orthorhombic barium bismuth oxide Ba3Bi2O (space group Cmcm, no. 63) / r2SCAN+rVV10 / plasma frequency 3.62 eV / Fermi-surface rms average of v_F 9.72 ×10⁵ m/s / electrical resistivity times electron MFP 36.5 ×10⁻¹⁶ Ω m² / plasma frequency along the direction where it is lowest 0.19 eV / ħω_p (max) 5.08 eV / product of resistivity and electron mean free path along the most favourable axis 17.9 ×10⁻¹⁶ Ω m²
tetragonal intermetallic Sr5Pb3 (space group I4/mcm, no. 140) / DFT-r2SCAN / plasma frequency 0.63 eV / Fermi-surface rms average of v_F 1.83 ×10⁵ m/s / electrical resistivity times electron MFP 279 ×10⁻¹⁶ Ω m² / plasma frequency along the direction where it is lowest 0.60 eV / ħω_p (max) 0.69 eV / product of resistivity and electron mean free path along the most favourable axis 248 ×10⁻¹⁶ Ω m²
YFeNi4 (space group P-6m2) / DFT-r2SCAN / Bader partial charge averaged over Y sites 1.71 e / Bader partial charge averaged over Fe sites 0.10 e / Bader partial charge averaged over Ni sites -0.45 e
Zn3In2O6 (space group P1) / DFT-r2SCAN / hole effective mass at 21° from the a axis 1.5 m_e / effective mass of holes at an angle of 20° to [1−10] 1.6 m_e / hole effective mass m_h* normal to the (001) plane 12 m_e